Computed values

compound  symmetry  case  functional  remark  result
tetragonal CuPd4  No. 139  nickel on the copper site, sublattice concentration 1/5  DFT-PBEsol  -  spin polarisation near the Fermi level -12.58 %; net spin moment of the cell 4.563 μB; largest spin moment on one atom 0.872 μB
monoclinic MoSe8Ti2Zr  No. 12  -  rVV10  doubtful: differences from other cells or methods may come from unequal k-meshes, smearings or other settings  spin polarisation near the Fermi level 17.29 %